First-principles data

* Cl-substituted 2H-MoSe₂ (P63/mmc, 6.25% of the Se sublattice, 2.0×10²¹ dopants/cm³), layered bulk, neutral dopants in a periodic supercell, undoped r2SCAN+rVV10 lattice parameters, without SOC: HSE06 on r²SCAN+rVV10 geometries (remark: not checked against measurements) calculated band gap Eg of the undoped host 1.388 eV
* heavily carbon-doped InAs (F-43m, 1.1×10²¹ dopant atoms/cm³ on 6.25% of the arsenic sites), neutral dopants in a periodic supercell, lattice constants fixed at the undoped r2SCAN+rVV10 values, without SOC: r2SCAN (remark: not checked against measurements) calculated band gap Eg of the undoped host 0.134 eV